With DFT (r2SCAN), we obtain for Y3AlGeO8 (Cm) a mean distance from the Y site to its first shell of neighbours of 2.199 Å.